Simulation summary

Crystal	Symmetry	Case	Theory	Mean lattice thermal conductivity in r2SCAN at 600 K [W/(m K)]	Lattice thermal conductivity in its worst direction at 600 K by the Boltzmann equation in r2SCAN [W/(m K)]	Ratio of the best direction's lattice thermal conductivity to the worst's at 600 K by the Boltzmann equation in r2SCAN	Mean width of the phonons, as a share of their frequency, at 600 K by the Boltzmann equation in r2SCAN [%]	Share of the lattice thermal conductivity that is tunnelling between modes at 600 K by the Boltzmann equation in r2SCAN [%]
Mg3V2O8	Cmce, #64	temperature: 600	Boltzmann equation in r2SCAN	4.7	4.26	1.22	3.4	18